Computed values

HSE06-D3//r2SCAN+rVV10 predicts that Mo(NMe2)4 adsorbed on amorphous SiO2 with 4.1 OH per nm² (coverage 0.69 × 10¹⁴ cm⁻², molecular state) (remark: the same calculation in r2SCAN+rVV10 missed its lab check; one small patch, and a learned potential made the glass; the surface is metastable, as it has a lower form; at best metastable, as a reacted form is lower in r2SCAN+rVV10) has an adsorption energy, negative when adsorption is favourable of -1.41 eV.
RPA@PBEsol//r2SCAN+rVV10 predicts that H2O adsorbed on bare β-Ga2O3(010) (coverage 0.73 per nm², intact) (remark: the surface is metastable, as it has a lower form) has an adsorption energy, negative when adsorption is favourable of -1.51 eV.
RPBE-D3//r2SCAN+rVV10 gives SiH3(NiPr2) adsorbed on Si(100)-(2×1), with one Cl on each dimer atom (coverage 0.85 per nm², intact) (remark: not checked against measurements) an adsorption energy, negative when adsorption is favourable of -0.39 eV.
rev-vdW-DF2//r2SCAN+rVV10 gives SiHMe3 adsorbed on chlorinated monoclinic HfO2(-111), with 2.3 terminal Cl and 6.9 bridging Cl per nm² (coverage 0.76 × 10¹⁴ cm⁻², molecular state) (remark: not checked against measurements) an adsorption energy, negative when adsorption is favourable of -0.37 eV.
RPBE-D3//r2SCAN+rVV10 predicts that (1,5-cyclooctadiene)(ethylcyclopentadienyl)iridium adsorbed on hydroxylated α-Al2O3(0001), with 15.3 bridging OH per nm² (coverage 0.73 × 10¹⁴ cm⁻², molecular state) (remark: not checked against measurements) has an adsorption energy, negative when adsorption is favourable of -1.00 eV.
rev-vdW-DF2 gives tricarbonyl(2,3-dimethylbutadiene)ruthenium adsorbed on bare Ru(0001) (coverage 0.99 × 10¹⁴ cm⁻², molecular state) (remark: the same calculation in r2SCAN+rVV10 missed its lab check; at best metastable, as a reacted form is lower in r2SCAN+rVV10) an adsorption energy, negative when adsorption is favourable of -3.60 eV.
RPBE//rev-vdW-DF2 gives N2H4 adsorbed on Mo(110) precovered with 1.1 PhEt per nm² (1.75 nm² cell, PhEt: ethylbenzene) (remark: the same calculation in rev-vdW-DF2 missed its lab check on clean surfaces) a surface binding energy of the adsorbate, Eb (negative if bound) of -0.70 eV.